{"compound": "MgTiRuIr", "space_group": "F-43m", "system": "-2% biaxial strain in the (111) plane", "method": "r2SCAN", "lowest optical phonon at the zone centre (negative if imaginary) [cm⁻¹]": 167.1}
{"compound": "CuInSb", "space_group": "Fmmm", "method": "MACE-MPA-0 (machine-learned potential)", "volume [Å³/atom]": 21.4}